Calculated properties

compound, case, theory, remark, lower bound of the common logarithm of the Cl-terminated Si to HfO₂ uptake-rate ratio at T = 250 °C, lower bound of the common logarithm of the Cl-terminated Si to HfO₂ uptake-rate ratio at T = 400 °C, lower bound of the common logarithm of the Cl-terminated Si to HfO₂ uptake-rate ratio at T = 550 °C, "upper limit of the log10 uptake rate ratio, Cl-terminated Si vs. HfO₂, at 250 °C", "upper limit of the log10 uptake rate ratio, Cl-terminated Si vs. HfO₂, at 400 °C", "upper limit of the log10 uptake rate ratio, Cl-terminated Si vs. HfO₂, at 550 °C"
Si(100)-(2×1) surface with two Cl per dimer (one on each atom) versus an amorphous HfO₂ surface with 6.7 OH sites per nm², "initial uptake of MoO2Cl2 with no inhibitor, p_precursor = 10 Pa", transition-state theory on HSE06-D3(BJ)//r2SCAN+rVV10 (no better than guessing on published processes), "r2SCAN+rVV10 missed its lab check on sticking probabilities; first steps on ideal surfaces, not a film's selectivity; one patch of a glass that a learned potential made; the limits are for a further step that takes 1 s or no time; this approach missed its lab check on selectivity", -13.7, -14.6, -15.2, -7.4, -6.9, -6.5